Calculated properties

Q: What does B3PW91 give for RbNaAg₂Te₂ (rubidium sodium silver telluride) (space group P3̄m1, trigonal)?
A: The computed band gap is 1.63 eV.

Q: What does DFT-r2SCAN give for AlGa₂B₂N₅ (space group R3m, rhombohedral)?
A: The mh* (harmonic average over directions) is 0.779 mₑ.